{"compound": "Ga12O17", "space_group": "P-1", "method": "DFT-r2SCAN", "elastic shear modulus [GPa]": 77, "E-modulus [GPa]": 200}
{"compound": "Sr2TlCl5", "space_group": "P2_1/c", "method": "r2SCAN+rVV10", "elastic shear modulus [GPa]": 14, "E-modulus [GPa]": 37}
{"compound": "LiNiAl2", "space_group": "Fm-3m", "method": "DFT-r2SCAN", "elastic shear modulus [GPa]": 81, "E-modulus [GPa]": 197}
{"compound": "Al2NiMg", "space_group": "P4/mmm", "method": "DFT-r2SCAN", "elastic shear modulus [GPa]": 38, "E-modulus [GPa]": 101}
{"compound": "Th2PO2", "space_group": "P-3m1", "method": "DFT-r2SCAN", "elastic shear modulus [GPa]": 75, "E-modulus [GPa]": 191}
{"compound": "HgSc2HfS6", "space_group": "Imma", "method": "DFT-r2SCAN", "elastic shear modulus [GPa]": 26, "E-modulus [GPa]": 67}
{"compound": "IrMo", "space_group": "Pmma", "method": "DFT-r2SCAN", "elastic shear modulus [GPa]": 185, "E-modulus [GPa]": 469}
{"compound": "Hf3Si2N2", "space_group": "P6_3/mmc", "method": "DFT-r2SCAN", "elastic shear modulus [GPa]": 109, "E-modulus [GPa]": 277}
{"compound": "tetragonal BaCN2", "method": "r2SCAN+rVV10", "elastic shear modulus [GPa]": 31, "E-modulus [GPa]": 81}
{"compound": "NaLiMgSn2Se4", "space_group": "R3m", "method": "r2SCAN+rVV10", "elastic shear modulus [GPa]": 20, "E-modulus [GPa]": 52}
{"compound": "Au2CuLa4As8", "space_group": "P1", "method": "DFT-r2SCAN", "elastic shear modulus [GPa]": 37, "E-modulus [GPa]": 94}
{"compound": "MgVOsIr", "space_group": "P4mm", "method": "DFT-r2SCAN", "elastic shear modulus [GPa]": 110, "E-modulus [GPa]": 280}
{"compound": "Sr2NF", "space_group": "Pnma", "method": "DFT-r2SCAN", "elastic shear modulus [GPa]": 28, "E-modulus [GPa]": 73}
{"compound": "BiCe7O16", "space_group": "Fm-3m", "method": "DFT-r2SCAN", "elastic shear modulus [GPa]": 75, "E-modulus [GPa]": 198}
{"compound": "VLi2SiO5", "space_group": "P4/nmm", "method": "DFT-r2SCAN", "elastic shear modulus [GPa]": 67, "E-modulus [GPa]": 169}
{"compound": "Ni3Co5Fe2Na2P6", "space_group": "P-4m2", "method": "DFT-r2SCAN", "elastic shear modulus [GPa]": 67, "E-modulus [GPa]": 163}
{"compound": "Ir3Os5W5Ti3Li3Si8", "space_group": "Amm2", "method": "DFT-r2SCAN", "elastic shear modulus [GPa]": 99, "E-modulus [GPa]": 260}
{"compound": "MnLa3Si5", "space_group": "Imma", "method": "DFT-r2SCAN", "elastic shear modulus [GPa]": 52, "E-modulus [GPa]": 129}
{"compound": "Bi5Te4Se2Cl2", "space_group": "R-3m", "method": "r2SCAN+rVV10", "elastic shear modulus [GPa]": 7, "E-modulus [GPa]": 20}
{"compound": "AlCaSrLiSbSe2", "space_group": "R-3m", "method": "DFT-r2SCAN", "elastic shear modulus [GPa]": 31, "E-modulus [GPa]": 76}
{"compound": "Ag27In4P", "space_group": "Pm-3m", "method": "DFT-r2SCAN", "elastic shear modulus [GPa]": 25, "E-modulus [GPa]": 69}
{"compound": "Sc3V7C8", "space_group": "R-3m", "method": "DFT-r2SCAN", "elastic shear modulus [GPa]": 119, "E-modulus [GPa]": 303}
{"compound": "CuPt3Li", "space_group": "P3m1", "method": "DFT-r2SCAN", "elastic shear modulus [GPa]": 71, "E-modulus [GPa]": 188}
{"compound": "Pd12RuFe3", "space_group": "P4/mmm", "method": "DFT-r2SCAN", "elastic shear modulus [GPa]": 73, "E-modulus [GPa]": 194}
{"compound": "Sc12V8C19", "space_group": "R-3m", "method": "DFT-r2SCAN", "elastic shear modulus [GPa]": 136, "E-modulus [GPa]": 329}
{"compound": "Ni5Al4Si4", "space_group": "P-43m", "method": "DFT-r2SCAN", "elastic shear modulus [GPa]": 84, "E-modulus [GPa]": 216}
{"compound": "GaBa3N3", "space_group": "P2_1/c", "method": "r2SCAN+rVV10", "elastic shear modulus [GPa]": 26, "E-modulus [GPa]": 69}
{"compound": "AlMn4B4", "space_group": "Immm", "method": "DFT-r2SCAN", "elastic shear modulus [GPa]": 153, "E-modulus [GPa]": 346}
{"compound": "Sc15N17", "space_group": "I4mm", "method": "r2SCAN+rVV10", "elastic shear modulus [GPa]": 142, "E-modulus [GPa]": 339}
{"compound": "Tc3Co", "space_group": "Pmmn", "method": "DFT-r2SCAN", "elastic shear modulus [GPa]": 150, "E-modulus [GPa]": 385}
{"compound": "AcLi6Sb3", "space_group": "R-3m", "method": "DFT-r2SCAN", "elastic shear modulus [GPa]": 29, "E-modulus [GPa]": 70}
{"compound": "SmRuGe", "space_group": "Pnma", "method": "DFT-r2SCAN", "elastic shear modulus [GPa]": 51, "E-modulus [GPa]": 134}